Simulation summary

rev-vdW-DF2 predicts that SiH₂I₂ adsorbed on a silicon-terminated NbSi₂(101̄2) slab precovered with 5.2 iodine atoms per nm² (1.53 nm² cell) (remark: the surface itself rearranges) has a longest I-Si bond length in the adsorbate of 2.48 angstrom and a longest Si-H bond length in the adsorbate of 1.49 angstrom.